DFT results

* In₂NP (R3m, no. 160): DFT (r2SCAN) volume 20.4 Å³/atom